Computed values

rutile TiO2, (100) film strained 50% of the way to the lattice of RhO2, space group Pnnm by DFT-LDA (remark: not checked against measurements) -> strain energy relative to the stress-free cell 21.9 meV per formula unit, mean in-plane stress (positive if tensile) 4.1 GPa, strain imposed on the film's plane through the basal lattice constant (positive if tensile) -1.35 %, strain imposed on the film's plane through lattice constant c (positive if tensile) 2.43 %
SrTiO3-based perovskite alloy with 1 La on the Sr sublattice and 1 Al on the Ti sublattice per 4 formula units, most stable configuration found, (001)-oriented film, -3% in-plane biaxial strain, P2 symmetry by r2SCAN+rVV10 (remark: not checked against measurements; for one orientation of the dopants) -> strain energy relative to the stress-free cell 92.6 meV per formula unit, mean in-plane stress (positive if tensile) -10.0 GPa
perovskite CaHfO3, (111) film at 0% biaxial strain, space group P21/c by DFT-LDA (remark: not checked against measurements) -> strain energy relative to the stress-free cell 12.5 meV per formula unit, mean in-plane stress (positive if tensile) 1.8 GPa
perovskite BaZrO3, (110) film at 0% biaxial strain, space group C2/c by r2SCAN+rVV10 (remark: not checked against measurements; its symmetry isn't settled) -> strain energy relative to the stress-free cell 0.1 meV per formula unit, mean in-plane stress (positive if tensile) 0.0 GPa